compound; case; theory; remark; length of the shortest silicon–oxygen bond [Å]; max. Si-O bond distance [Å]; interatomic distance of the Si-N bond (substrate to adsorbate) [Å]
dried amorphous SiO2, with strained, exposed Si and 1.4 free OH per nm²; "surface Si atom (bonded to 4 O, and to N of the adsorbate; 1.4 Å below the adsorbate-free surface's top heavy atom) beside intact adsorbed SiH2(NHtBu)2, coverage 0.69 per nm²"; r2SCAN+rVV10; "one small patch, and a learned potential made the glass; the surface is metastable, as it has a lower form"; 1.69; 1.77; 1.94